amorphous In-Zn-O with In:Zn = 1:3, In atom (bonded to 5 O; 3.13 Å from the defect) at interstitial H (charge -1; as H on metal; nearest metals Zn at 1.6 Å, Zn at 1.7 Å, In at 3.0 Å, Zn at 3.0 Å and In at 3.1 Å) | DFT-r2SCAN (remark: not checked against measurements; a learned potential made the glass; the structure isn't a minimum in HSE06; usually not the lowest form at this charge; without the cell's charged background, about 0.2 eV higher per unit of positive charge; with the core hole its sign may differ) | initial-state In 1s binding-energy shift (relative to its element's mean in the defect-free film) -0.42 eV | initial-state In 1s binding-energy shift (relative to the same atom without the defect) -0.08 eV
interstitial H in amorphous In-Al-Zn-O with an In:Al:Zn atomic ratio of 3:1:2, mean over samples, Fermi level at the conduction band minimum, against ½H2 | HSE06 (relaxed in HSE06) (remark: a learned potential made the glass; not checked against measurements) | formation energy at the most stable site (charge +1) -1.10 eV | formation energy at the most stable site (charge -1, counting only the hydride at -1) 0.71 eV
OH-covered monoclinic HfO2(-111) (2.3 terminal OH nm⁻², 2.3 bridging OH nm⁻²), band of the Mo-O stretch of O bonded to Mo (the higher in wavenumber of 2 such; one mode per cell) at the reacting site after the step O-H* + MoOCl4 → O-MoOCl3* + HCl, 1.3 nm² cell | r2SCAN+rVV10 (remark: such values missed their lab check in r2SCAN+rVV10; other bonds also changed, which the equation doesn't show; the product may have lower forms) | harmonic wavenumber 1015 cm-1 | harmonic wavenumber with D in place of H 1015 cm-1
AbBcBbA BcCaCcB-stacked bilayer MoSi2N4 with parallel layer orientation, under a vertical pressure of 1 GPa, sites lettered from the bottom, anions in capitals | r2SCAN+rVV10 (remark: not checked against measurements) | valence band maximum relative to the vacuum above (at Γ) -5.274 eV | share of the valence band maximum on layer 1 from the bottom 93 % | share of the valence band maximum on layer 2 from the bottom 7 % | conduction band minimum relative to the vacuum above (at K) -3.551 eV | share of the conduction band minimum on layer 1 from the bottom 0.00 % | share of the conduction band minimum on layer 2 from the bottom 100 %